Calculated properties

Calculations on Nb substituting for In in zinc-blende InAs (F-43m) (6.25% Nb) with HSE06 hybrid DFT yield a theoretical gap between the highest occupied and lowest unoccupied levels of 0.361 eV, a total spin moment ms of the cell of 2 Bohr magnetons and a largest atomic spin magnetic moment of 1.358 Bohr magnetons.
With r2SCAN+SOC, we obtain for the (112̄0) surface plane of TaHfB₄ (No. 191) (4.7 Å thick film) an average DOS within approximately ±0.2 eV of the Fermi level of 0.395 states/eV per atom.